Calculated properties

According to v2-sregTM, a slab cut parallel to the (10-10) plane of intermetallic ScRuIn (approximately 11 Å thick, indexed in the ordered unit cell, with Cd on the outermost In sites) has a workfunction of 4.12 eV.

According to DFT-r2SCAN, the (10-10) surface of InAl2C (P63/mmc) (5.4 Å film) has a workfunction of 4.05 eV.

According to DFT (LDA), a 2D slab of Mo2S3Se3V (Cm) (2 monolayers) (remark: doubtful) has a workfunction of 5.79 eV.

According to DFT-r2SCAN, a (110) slab of intermetallic Co4Pd3 (Immm) (thickness t = 10.5 Å) has a workfunction of 4.89 eV.

According to HSEsol, the (100) surface of SrRhGa3 (I4mm) (10.8 Å film) has a workfunction of 3.64 eV.

At the DFT (LDA) level, a slab cut parallel to the (110) plane of intermetallic Mg4AgIn5 (approximately 9 Å thick, with Sn on the outermost In sites) shows a workfunction of 4.21 eV.

According to rVV10, a (110) film of W5As4 (about 14 Å thick, with Bi for the outermost As) has a workfunction of 4.16 eV.

At the rMS-RPBEl level, a slab cut parallel to the (001) plane of intermetallic Pt6Ni2Al (thickness: approx. 8 Å, indexing: ordered cell) (remark: doubtful) shows a workfunction of 5.05 eV.